Calculated properties

[MACE-MPA-0 (machine-learned potential)] Al1 Ga2 P3 [#119], (001) plane strained biaxially by +0.75%: energy relative to the unstrained cell = 0.851 meV/atom, mean in-plane stress, positive in tension = 0.869 GPa